gas-phase reaction Cu(EtCp) → Cu + EtCp
functional: ωB97M-V//PBE0-D3(BJ)
remark: not checked against measurements
BDE at 298 K: 221.4 kJ/mol
Gibbs free energy of reaction at 298 K and 1 bar: 183 kJ/mol
Gibbs free energy of reaction at 500 K and 1 bar: 156 kJ/mol
Gibbs free energy of reaction at 700 K and 1 bar: 129 kJ/mol

amorphous indium gallium oxide with an atomic In:Ga ratio of 1:5, Ga atom (bonded to 4 O; 3.08 Å from the defect) at interstitial H (charge +1; as a hydroxyl; nearest metals Ga at 2.5 Å, Ga at 2.5 Å, Ga at 2.7 Å, Ga at 2.8 Å and Ga at 3.1 Å)
functional: HSE06 on r2SCAN geometries
remark: such values missed their lab check; a learned potential made the glass
⁷¹Ga quadrupolar coupling constant C_Q: -16.5 MHz

vacuum-separated Hf$_{0.5}$Zr$_{0.5}$O$_2$ (010) slab containing 6 cation planes and constructed from the antipolar orthorhombic structure (space group Pbca), indexed on a 10.0 × 5.2 × 5.1 Å cell, Hf and Zr in alternate planes, with 2 H2O taken up on each face per 51 Å² cell
functional: one-shot HSE06 on r2SCAN+rVV10 orbitals and geometries
remark: this method missed its lab check; sensitive to the arrangement of H; the k-mesh can miss a band edge
ionization energy (IE) from the bulk VBM to the higher of the two faces' vacuum levels: 8.11 eV
bulk-based ionization potential (IP) of the surface with lower E$_{vac}$: 7.85 eV

amorphous SiO$_2$ surface bearing 4.1 OH groups per nm², H2 adsorbed on a full inhibitor layer of pivalic acid (bound by tBuCOOH + OH* → C5H9O2* + H2O; 2.8 per nm²), 1.45 nm² cell
functional: transition-state theory on HSE06-D3(BJ)//r2SCAN+rVV10
remark: r2SCAN+rVV10 missed its lab check on layers' densities and losses; one patch of a glass that a learned potential made; the slab has a lower form
activation energy of non-dissociative desorption at 250 °C (Arrhenius): 0.04 eV
lg(k$_{des}$/s⁻¹), molecular desorption, T = 150 °C: 12.1
lg(k$_{des}$/s⁻¹), molecular desorption, T = 250 °C: 12.2
lg(k$_{des}$/s⁻¹), molecular desorption, T = 350 °C: 12.3
lg(k$_{des}$/s⁻¹), molecular desorption, T = 450 °C: 12.3

self-trapped holes (a peroxide at charge +2) in amorphous InGaZnO4 (cooled at 3 K/ps), on atoms within a few Å of an O site at the top of the valence band, originally bonded to Ga at 1.86 Å, Zn at 1.88 Å, In at 2.10 Å, Zn at 2.15 Å, Fermi level at the conduction band minimum, against the perfect film
functional: HISS
remark: a learned potential made the glass; not checked against measurements, and a related check on crystals missed; one site in one model
energy required to form the defect in charge state +2: 4.20 eV

gas-phase dissociation WOCl4(OMe2)⁺ → WOCl4 + Me2O⁺
functional: ωB97M-V//ωB97X-D3(BJ)
remark: not checked against measurements
D(0 K): 0.68 eV

bare Mo(110) versus methylated amorphous SiO$_2$ (SiOCH model) with 2.8 Si-CH$_3$ per nm² and 1.4 OH per nm², initial uptake of MoF6 with no inhibitor, precursor at 10 Pa
functional: transition-state theory on optB88-vdW//r2SCAN+rVV10 (no better than guessing on published processes)
remark: r2SCAN+rVV10 missed its lab check on sticking probabilities; first steps on ideal surfaces, not a film's selectivity; one patch of a glass that a learned potential made; the slab may have a lower form; this approach missed its lab check on selectivity; uptake on Mo(110) may be too high
log10 of the Mo(110)/SiOCH uptake rate ratio at 250 °C: 8.1
log10 of the Mo(110)/SiOCH uptake rate ratio at 400 °C: 7.3
log10 of the Mo(110)/SiOCH uptake rate ratio at 550 °C: 6.7

single O$_2$ molecule in an interstitial position in amorphous 2:1 In-Ga oxide, at a site beside a void where it rests at charge 0 as a triplet O2 molecule, with O bonded to no metal, and O bonded to no metal, Fermi level at the conduction band minimum, against O2 gas
functional: HISS
remark: a learned potential made the glass; not checked against measurements, and a related check on crystals missed; without dispersion; one site in one model; includes a lasting rearrangement of the glass
energy required to form the defect in charge state -2: 0.03 eV

TaN(10-11) surface reaction Ta(NH$_2$)F$_5$* → Ta(NH$_2$)F$_4$* + F* (ε phase, N-terminated slab)
functional: rev-vdW-DF2
remark: this method puts whole depositions too far uphill; a bond is so stretched that an adsorbate may be little more than its pieces
ΔE$_{rxn}$ (species adsorbed separately): -1.53 eV

gaseous InMe2(SMe), name: (methanethiolato)dimethylindium
functional: ωB97M-V//ωB97X-D3(BJ)
S 3p weight in the hole orbital created by vertical ionization: 87 %
H 1s weight in the hole orbital created by vertical ionization: 5 %
In 5p weight in the hole orbital created by vertical ionization: 5 %
RMS radius of the orbital vacated by vertical ionization: 1.5 Å

α-TeO$_2$, H incorporated on the O sublattice (H$_{O}$), with the pure elements as reservoirs
functional: DFT-HSE06
remark: not checked against measurements
midgap formation energy: 2.44 eV
preferred defect charge q with the electron chemical potential at mid-gap: 1 e
energy of formation for net charge +1 with the electron chemical potential at the VBM: 0.34 eV
energy of formation for net charge -1 with the electron chemical potential at the VBM: 6.01 eV

aqueous complexation of [Ge(OH)$_4$] by HF to produce [GeF(OH)$_3$(H$_2$O)]
functional: r2SCAN-D4/SMD//B3LYP-D4 with no outer waters
remark: not checked against measurements, and ωB97M-V/SMD's mean absolute error on binding constants is 8.1 log units
log K$_{eq}$ at 25 °C: 3.7

clean Cu(111) vs. amorphous SiO$_2$ with 4.1 OH/nm², initial uptake of (diisopropylamino)silane after the inhibitor aniline (100 Pa; a full layer wherever it stays), precursor at 10 Pa
functional: transition-state theory on optB88-vdW//r2SCAN+rVV10 (no better than guessing on published processes)
remark: r2SCAN+rVV10 missed its lab check on sticking probabilities; first steps on ideal surfaces, not a film's selectivity; one patch of a glass that a learned potential made; the reference surface relaxed to a lower form; the slab has a lower form; this approach missed its lab check on selectivity; uptake on Cu(111) is rough
log10 of the Cu(111)/SiO$_2$ uptake rate ratio at 150 °C: 0.0
log10 of the Cu(111)/SiO$_2$ uptake rate ratio at 250 °C: 0.0
log10 of the Cu(111)/SiO$_2$ uptake rate ratio at 350 °C: 0.1

a-Si$_2$N$_2$O surface with 1.7 NH$_2$ nm⁻², 3.4 OH nm⁻² and 3.4 NH nm⁻², reaction BuSH → SBu* + H* (by S-H scission, opening one of the surface's Si-N bonds; BuSH = butanethiol), 1.18 nm² cell
functional: r2SCAN+rVV10
remark: its edge-sharing tetrahedra may be unusually reactive; one patch of a glass that a learned potential made; the slab has a lower form
d_H-N (new bond, product state): 1.01 Å
d_S-Si (new bond, product state): 2.13 Å

3C-SiC (F-43m, no. 216), N interstitial (N$_{i}$), 3C polytype, charge +2, spin 1/2, about C2v symmetry, nucleus: C with 1 N at 1.26 Å and 2 Si at 1.89 Å, 1.26 Å from the atom with the most spin
functional: r2SCAN on HSE06 geometries
net spin within the atom's Voronoi cell: 0.144 electrons

bare Ru(0001) slab, reaction SiH2(NEt2)2 → SiH(NEt2)2* + H* (SiH2(NEt2)2 = bis(diethylamino)silane) at a full inhibitor layer of (dimethylamino)trimethylsilane (bound by SiMe3(NMe2) → SiC5H14N* + ½ H2; 1.9 per nm²), less one molecule per cell,, 1.57 nm² cell
functional: r2SCAN+rVV10
remark: the inhibitors move aside, over an unknown barrier
Si–H distance between the reacting atoms in the transition state: 2.20 Å
H–Ru distance between the reacting atoms in the transition state: 1.64 Å

CH$_3$Cl adsorbed at the (011) face of IrSi with Si termination (axis convention b < a < c)
functional: rev-vdW-DF2
remark: this method missed its lab check
adsorbate binding energy (negative = attractive): -0.48 eV
energy of formation from CH$_4$(g), HCl(g) and H$_2$(g): 0.37 eV

WS$_2$ monolayer on a polar single-layer CuInP$_2$Se$_6$ substrate, 2×2 on 1×1 cells, the polar layer strained to fit, the polar layer's dipole away from WS2, which lies on its side without the Cu
functional: r2SCAN+rVV10
remark: not checked against measurements
valence band discontinuity (E$_v$ of WS$_2$ minus E$_v$ of the polar layer): 0.022 eV
WS$_2$ VB edge position relative to E$_{vac}$ below the polar layer: -5.499 eV
CBO (WS$_2$ CBM minus polar-layer CBM): 0.436 eV
conduction-band minimum (CBM) energy of WS$_2$, with the vacuum level below the polar layer set to zero: -3.579 eV

elementary step CH$_3$CHCH$_2$* + * → CH$_2$CHCH$_2$* + H* on Mo(111)
functional: RPBE//rev-vdW-DF2
activation energy (E$_a$) relative to the adsorbed reactant state: 0.33 eV
transition-state energy referenced to the vapor-phase reactant: -0.21 eV

loss of one H atom from adsorbed CH$_2$NH to the surface, forming CH$_2$N* and H*, on Si-terminated TaSi$_2$(10-12)
functional: RPBE//rev-vdW-DF2
remark: the surface itself rearranges
activation energy (E$_a$) relative to the adsorbed reactant state: 0.96 eV
transition-state energy referenced to the vapor-phase reactant: -0.23 eV

amorphous oxide with a metal composition of In:Ga:Zn = 10:1:1, O atom (bonded to 4 In; 3.11 Å from the defect) at an O vacancy holding two H (charge 0; as two H on metals; the missing O was bonded to 4 In; nearest metals In at 2.1 Å, In at 2.2 Å, In at 2.3 Å, In at 2.3 Å and In at 3.4 Å)
functional: LAK on r2SCAN geometries
remark: such values missed their lab check; a learned potential made the glass
nuclear quadrupole coupling constant C_Q of ¹⁷O: 1.79 MHz

gaseous TeO2(OH), name: hydroxodioxotellurium
functional: r2SCAN-D4//ωB97X-D3(BJ)
remark: not checked against measurements
vertical ionisation energy (VIE): 10.51 eV
adiabatic IE with rearrangement upon ionization: 9.37 eV
electron affinity (vertical): 3.47 eV
EA_ad: 3.84 eV
negative-ion vertical detachment energy: 3.83 eV

gas-phase ion-pair formation e⁻ + OEt → MeCHO⁺ + H⁻ + e⁻, parent molecule: ethoxyl radical
functional: r2SCAN-D4//ωB97X-D3(BJ)
remark: not checked against measurements; a structure keeps a stray imaginary mode
thermochemical onset at 0 K: 10.04 eV

interstitial H at the Σ11 (113)[1-10] symmetric tilt grain boundary in fluorite CoSi2, 2.13 solute atoms per nm²
functional: r2SCAN + Landauer transport
remark: this method missed its lab check on pure metals' clean boundaries
increase in resistance-area product over the clean boundary: 0.47 fΩ m²
area-specific resistance: 2.43 fΩ m²
R̄: 66.1 %
Landauer G/A: 0.2717 ×10¹⁵ S/m²

the gas-phase dissociation Ru(EtCp) → Ru + EtCp
functional: B2GP-PLYP-D3(BJ)//ωB97X-D3(BJ)
remark: not checked against measurements; an atom's spin-orbit lowering may be too small
BDE at 0 K: 3.44 eV

gaseous Ti(NEt2), name: (diethylamido)titanium
functional: PBE0-D3(BJ)//ωB97X-D3(BJ)
remark: not checked against measurements
negative-ion vertical detachment energy: 0.61 eV

Ta (Im-3m, no. 229), free-standing [110] NW (diameter 1.09 nm), 24 atoms per repeat
functional: DFT-r2SCAN
remark: magnetic here, unlike the bulk, perhaps spuriously; functionals differ widely on its moments
maximum magnetic moment per atomic site: 0.48 μ_B
min. on-site moment μ$_{min}$ (negative if antiparallel to μ$_{max}$): -0.48 μ_B
sum of local magnetic moments per 24-atom cell: 0.00 μ_B

HCl-induced Ga–O cleavage of Ga(OH)$_2$(H$_2$O)–OIn(OH)$_2$(H$_2$O) in the aqueous phase (cluster representing an oxide of In, Ga, Zn or Sn, such as IGZO or ITO), 3 further explicit waters, etchant at 1 mol/L, its parts already together, a path on which the metal first binds the new group
functional: ωB97M-V/SMD//B3LYP-D4
remark: this method missed its lab check; the vibrations don't confirm a saddle; includes the metal's uptake of water; the metal may hold too few waters; forms with a further bridge, which can be much lower, were left out
electronic energy of the Ga–Cl bond-forming first transition state with respect to the separated reactants: -138.8 kJ/mol

a-HfO$_2$/a-SiO$_2$ MIM structure (TiN(001) electrodes, added O dose of 1.7 × 10¹⁴ atoms/cm²), Hf atom (bonded to 1 C at 2.00 Å and 5 O at 2.11 to 2.36 Å; bonded to the added C; 3.6 Å into the amorphous HfO2 from the electrode's outer plane) at C on O's site (2.1 Å into the amorphous HfO2 from the electrode's outer plane) in a stack
functional: r2SCAN ΔSCF
remark: atoms' shifts narrowly missed their lab check; one small model of the interface; includes a wider rearrangement of the stack; the oxide's binding energies are probably too high
offset of the solid's Fermi-referenced Hf 4f binding energy from the vacuum-referenced Hf 4f ionization energy of gaseous HfF$_4$: -9.11 eV

LaZn$_5$ (P6/mmm, no. 191), r2SCAN structure
functional: LAK + Boltzmann transport with a constant mean free path
remark: the same calculation in r2SCAN missed its lab check
initial slope dρ_H/dB of the ordinary Hall resistivity for B ∥ a at 295 K (negative if electron-like): 1.80 ×10⁻¹⁰ m³/C
R$_H$ (ordinary, B → 0, B ∥ c, T = 295 K, negative if electron-like): 6.41 ×10⁻¹⁰ m³/C
ordinary Hall effect (OHE) coefficient averaged over orientations at 295 K (weak field, negative for electrons): 3.34 ×10⁻¹⁰ m³/C

bare W(110) slab, reaction Hf(NMe2)4 → C8H23HfN4* + H* (by C-H scission; Hf(NMe2)4 = tetrakis(dimethylamido)hafnium) at a full inhibitor layer of acetylacetone (enol) (bound by Hacac → C5H7O2* + ½ H2; 2.7 per nm²), 1.48 nm² cell, gas at 10 Pa
functional: transition-state theory on rev-vdW-DF2//r2SCAN+rVV10
remark: not checked against measurements; a product has no bond to the surface, and might desorb; an unconfirmed saddle; with estimated vibrations
log10 of the reverse rate constant in s⁻¹ at 250 °C: 3.8

Re on Hf's site beside a vacancy of S in free-standing monolayer 1T-HfS2
functional: DFT-HSE06
remark: a further charge may be stable
favored charge state with the Fermi energy at the gap centre: 1 e
upper end of the range of stable charges: 2 e
q$_{min}$ (stable charge states): -1 e